compound & space group & method & Zr 4d electron count per atom (filled states) & mean energy of the filled zirconium 4d states measured from the Fermi level [eV] & V 3d electron count per atom (filled states) & mean energy of the filled vanadium 3d states measured from the Fermi level [eV] & W 5d electron count per atom (filled states) & mean energy of the filled tungsten 5d states measured from the Fermi level [eV] \\
\hline
Zr4V3WFe4 intermetallic & Amm2 & r2SCAN meta-GGA & 3.2 & -1.79 & 3.9 & -1.57 & 5.2 & -2.11 \\